Calculated properties

At the PBEsol level, atomic fluorine adsorbed on the (111) surface of Al (Fm-3m) (unreconstructed, with the B step (close-packed, with a triangular microfacet), on the vicinal (332) surface with terraces 13.1 Å wide, one F per 8.5 Å of step, with F in the terrace's middle, bonded to 1 Al of the terrace) shows a height h above the ideal (unrelaxed) terrace of 2.27 Å and a d_min(F-Al) of 1.69 Å. According to PBEsol, a foreign Mn atom on the (111) crystal face of Ir (Fm-3m) (unreconstructed, with the B step (close-packed, with a triangular microfacet), on the vicinal (332) surface with terraces 12.5 Å wide, one Mn per 8.1 Å of step, with Mn as an adatom on the terrace, in an fcc hollow) has a height h above the ideal (unrelaxed) terrace of 1.88 Å and a d_min(Mn-Ir) of 2.48 Å.